Formula & Symmetry & System & Theory & Shortest P–O bond length, q = +7 [Å] & Displacement of P from the lattice site in charge state +7 [Å] & Shortest P–O bond length, q = +6 [Å] & Displacement of P from the lattice site in charge state +6 [Å] & Shortest P–O bond length, q = +5 [Å] & Displacement of P from the lattice site in charge state +5 [Å] \\
\hline
tetragonal lead titanate & P4mm, tetragonal & $\mathrm{P_{O}}$, substitutional on Wyckoff letter c (multiplicity 2), titanium coordination number 2, mean neighbour distance 1.97 Å & DFT-r2SCAN & 1.62 & 1.98 & 1.65 & 1.96 & 1.70 & 1.97 \\